Computed values

* Mn7S2Cl10 [P2/m]: r²SCAN+U+rVV10 density 3.22 g/cm³, energy above competing phases 19 meV/atom
* La3Co2N3 [I4/mmm]: r2SCAN density 7.01 g/cm³, energy above competing phases 102 meV/atom, cohesive energy 5.49 eV/atom, states at Fermi level 0.26 per eV per atom
* N2TeS2Cl2 [C2/c]: r²SCAN+D4 density 3.00 g/cm³, energy above competing phases 295 meV/atom
* Cu6GaGe [Pmm2]: r2SCAN density 8.87 g/cm³, energy above competing phases 8 meV/atom, cohesive energy 3.80 eV/atom, states at Fermi level 0.29 per eV per atom
* molybdenum ditelluride (MoTe2) [P2_1/m]: r²SCAN+D4 density 7.39 g/cm³, energy above competing phases 15 meV/atom, states at Fermi level 0.20 per eV per atom [experiment: density = 7.67 g/cm³ (β, monoclinic)]
* Mn2F5 [C2/c]: PBE+U density 2.74 g/cm³ [experiment: Mn2F5 (phase not stated): density = 3.86 g/cm³ (powder, directly measured, not X-ray)]
* iron oxyhydroxide (FeO(OH)) [Fdd2]: r²SCAN+U density 4.47 g/cm³, energy above competing phases 19 meV/atom [experiment: FeO(OH) (orthorhombic): density = 4.28 g/cm³]
* Pd4BaAs4 [I422]: r2SCAN density 7.65 g/cm³, energy above competing phases 155 meV/atom, cohesive energy 3.83 eV/atom, states at Fermi level 0.60 per eV per atom
* Al4IrLaSi2 [P4/mmm]: PBE density 5.56 g/cm³, energy above competing phases -62 meV/atom, cohesive energy 4.96 eV/atom, states at Fermi level 0.33 per eV per atom
* Be2MgCl6 [P-4n2]: PBE density 1.75 g/cm³, cohesive energy 3.53 eV/atom
* SrCa5P4 [C2]: LAK density 2.27 g/cm³, energy above competing phases 63 meV/atom
* Ir5Ru2Cr [Cmmm]: PBE density 18.00 g/cm³, energy above competing phases 56 meV/atom, cohesive energy 6.87 eV/atom, states at Fermi level 0.98 per eV per atom
* IrSBr5 [C2]: r²SCAN+rVV10 density 4.74 g/cm³, energy above competing phases 52 meV/atom, cohesive energy 2.79 eV/atom
* CuFe3O6 [R3]: r2SCAN density 5.54 g/cm³, energy above competing phases 15 meV/atom, cohesive energy 4.90 eV/atom
* LiLaEuCd [F-43m]: r2SCAN density 5.60 g/cm³, energy above competing phases 27 meV/atom, cohesive energy 2.36 eV/atom, states at Fermi level 0.88 per eV per atom
* GaLi3As2 [Pn-3m]: r2SCAN density 3.73 g/cm³, cohesive energy 2.82 eV/atom, states at Fermi level 0.20 per eV per atom
* Na2AgI4 [C2/m]: r2SCAN density 4.29 g/cm³, energy above competing phases 27 meV/atom, cohesive energy 2.35 eV/atom
* platinum difluoride (PtF2) [Pbca]: r2SCAN density 9.69 g/cm³, energy above competing phases 324 meV/atom, cohesive energy 3.36 eV/atom
* Nb3NiN2 [P-6m2]: r2SCAN density 8.23 g/cm³, energy above competing phases 291 meV/atom, cohesive energy 6.30 eV/atom, states at Fermi level 0.83 per eV per atom
* Fe2Na3S4 [Cmmm]: PBEsol density 2.78 g/cm³, states at Fermi level 0.15 per eV per atom [experiment: Fe2Na3S4 (Pnma): density = 2.71 g/cm³ (X-ray density, X-ray diffraction)]
* gallium(I) tetrachloroaluminate (GaAlCl4) [Pnna]: r²SCAN+rVV10 density 2.52 g/cm³, energy above competing phases 30 meV/atom, cohesive energy 3.53 eV/atom
* MnCs3O4 [P2_1/m]: r²SCAN+U density 4.51 g/cm³, energy above competing phases 22 meV/atom
* AuLaN [C2/m]: r²SCAN+rVV10 density 9.55 g/cm³, energy above competing phases 123 meV/atom, cohesive energy 5.23 eV/atom
* tungsten trifluoride (WF3) [R-3c]: r²SCAN+U density 7.01 g/cm³, energy above competing phases -33 meV/atom